We ran r²SCAN+rVV10 on a Cl atom (in Cl2HSi; bonded to Si) of reacted SiHCl3 (split into Cl2HSi (on O and Zn) and Cl (on Ga)) on clean surface of InGaZnO$_{4}$ in the amorphous phase (areal coverage of 0.86 per square nanometer) (remark: one small patch, and a learned potential made the glass; other products may be lower) and found that its d_Cl-Si is 2.02 angstrom and its height relative to the topmost heavy atom of the surface before adsorption is 0.8 angstrom. When a Cl atom (in Cl2Si; bonded to Si) of reacted Si2Cl6 (split into Cl3Si2 (on Co) and 3 × Cl (on Co)) on uncovered (0001) face of cobalt (areal coverage of 1.19 per square nanometer) is calculated with r²SCAN+rVV10 (remark: other products may be lower), the d_Cl-Si is 2.06 angstrom and the height relative to the topmost heavy atom of the surface before adsorption is 3.7 angstrom. We ran r²SCAN+rVV10 on a Cl atom (bonded to Si of the surface) of reacted AlCl3 (split into AlCl2F (with F from the slab, on F) and Cl (on Si)) on F-terminated Si(100)-(2×1) (one F per dimer atom) (areal coverage of 0.85 per square nanometer) (remark: other products may be lower) and found that its Cl–Si bond length to the surface is 2.10 angstrom and its height relative to the topmost heavy atom of the surface before adsorption is 0.6 angstrom. We ran r²SCAN+rVV10 on a Cl atom (bonded to Si) of intact adsorbed SiCl2 on uncovered (0001) face of ruthenium (areal coverage of 0.99 per square nanometer) (remark: at best metastable, as a reacted form is lower) and found that its d_Cl-Si is 2.06 angstrom and its height relative to the topmost heavy atom of the surface before adsorption is 3.7 angstrom. We ran r²SCAN+rVV10 on a Cl atom (in Cl2HOSi; bonded to Si; one of 2 alike) of the adsorbed product of the step O-SiCl3* + H2O → O-SiCl2(OH)* + HCl (earlier: SiCl4 binds at O-H and loses Cl as HCl) on amorphous SiO$_{2}$ with 4.1 OH groups/nm² (areal coverage of 0.69 per square nanometer) (remark: one small patch, and a learned potential made the glass; the surface is metastable, as it has a lower form; the product may have lower forms) and found that its d_Cl-Si is 2.02 angstrom and its height relative to the topmost heavy atom of the surface before adsorption is 2.5 angstrom. We ran r²SCAN+rVV10 on a Cl atom (bonded to Si; one of 2 alike) of gaseous silicon dichloride (SiCl2) (free molecule) and found that its d_Cl-Si is 2.08 angstrom. We ran r²SCAN+rVV10 on a Cl atom (bonded to Si of the surface) of reacted BCl3 (split into BCl2 (on N and Si) and Cl (on Si)) on clean β-Si$_{3}$N$_{4}$(0001) slab (areal coverage of 0.67 per square nanometer) (remark: the surface is metastable, as it has a lower form; other products may be lower) and found that its Cl–Si bond length to the surface is 2.03 angstrom and its height relative to the topmost heavy atom of the surface before adsorption is 1.6 angstrom. When a Cl atom (bonded to Si; one of 2 alike) of intact adsorbed Si2Cl6 on uncovered (110) face of molybdenum (areal coverage of 0.89 per square nanometer) is calculated with r²SCAN+rVV10 (remark: at best metastable, as a reacted form is lower), the d_Cl-Si is 2.04 angstrom and the height relative to the topmost heavy atom of the surface before adsorption is 5.5 angstrom. We ran r²SCAN+rVV10 on a Cl atom (bonded to Si, and to Al of the surface; one of 2 alike) of intact adsorbed Si2Cl6 on bare α-Al2O3(0001) (coverage 0.73 per nm²) (remark: at best metastable, as a reacted form is lower) and found that its d_Cl-Si is 2.07 angstrom, its Cl–Al bond length to the surface is 2.60 angstrom and its height relative to the topmost heavy atom of the surface before adsorption is 2.7 angstrom. We ran r²SCAN+rVV10 on a Cl atom (bonded to Si, and to Ti of the surface) of intact adsorbed SiMe3Cl on pristine C54 TiSi$_{2}$(001) (areal coverage of 0.64 per square nanometer) (remark: the thin slab distorts; the surface is metastable, as it has a lower form; at best metastable, as a reacted form is lower) and found that its d_Cl-Si is 2.14 angstrom, its Cl–Ti bond length to the surface is 2.66 angstrom and its height relative to the topmost heavy atom of the surface before adsorption is 2.7 angstrom. We ran r²SCAN+rVV10 on a Cl atom (in Cl2Si; bonded to Si; one of 2 alike) of reacted SiCl4 (split into Cl2Si (on Co) and 2 × Cl (on Co and Si)) on bare CoSi2(111), ending in a Si-Co-Si trilayer (coverage 0.91 per nm²) (remark: other products may be lower) and found that its d_Cl-Si is 2.05 angstrom and its height relative to the topmost heavy atom of the surface before adsorption is 2.9 angstrom. When a Cl atom (in Cl3Si; bonded to Si, and to Rh of the surface; one of 2 alike) of reacted SiCl4 (split into Cl3Si (on Rh) and Cl (on Rh)) on uncovered (111) face of rhodium (areal coverage of 1.01 per square nanometer) is calculated with r²SCAN+rVV10 (remark: other products may be lower), the d_Cl-Si is 2.15 angstrom, the Cl–Rh bond length to the surface is 2.53 angstrom and the height relative to the topmost heavy atom of the surface before adsorption is 2.6 angstrom. When a Cl atom (bonded to Si, and to Ru of the surface; one of 4 alike) of intact adsorbed Si2Cl6 on clean RuAl(110) slab (areal coverage of 1.00 per square nanometer) is calculated with r²SCAN+rVV10 (remark: at best metastable, as a reacted form is lower), the d_Cl-Si is 2.06 angstrom, the Cl–Ru bond length to the surface is 2.56 angstrom and the height relative to the topmost heavy atom of the surface before adsorption is 2.6 angstrom.